DFT results

HSE06 with spin–orbit coupling gives conduction-band electrons in BiScTe3 (#160) a S (300 K, doping 1e+18 cm⁻³) of -48 uV/K, a S (300 K, doping 1e+19 cm⁻³) of -106 uV/K and a S (300 K, doping 1e+20 cm⁻³) of -61 uV/K. r2SCAN with spin–orbit coupling gives electrons in Ga2SnO4 (Ama2) a S (300 K, doping 1e+18 cm⁻³) of -575 uV/K, a S (300 K, doping 1e+19 cm⁻³) of -380 uV/K, a S (300 K, doping 1e+20 cm⁻³) of -210 uV/K and a S (300 K, doping 1e+21 cm⁻³) of -79 uV/K. HSE06 with spin–orbit coupling gives conduction-band electrons in SrAgScTe3 (#11) a S (300 K, doping 1e+18 cm⁻³) of -436 uV/K, a S (300 K, doping 1e+19 cm⁻³) of -244 uV/K and a S (300 K, doping 1e+20 cm⁻³) of -86 uV/K. HSE06 with spin–orbit coupling gives hole carriers in C2H8Li2N10O3 (#2) (remark: The holes are so heavy that they may hop rather than move in bands, which the calculation assumes) a S (300 K, doping 1e+18 cm⁻³) of 735 uV/K, a S (300 K, doping 1e+19 cm⁻³) of 537 uV/K, a S (300 K, doping 1e+20 cm⁻³) of 337 uV/K and a S (300 K, doping 1e+21 cm⁻³) of 125 uV/K.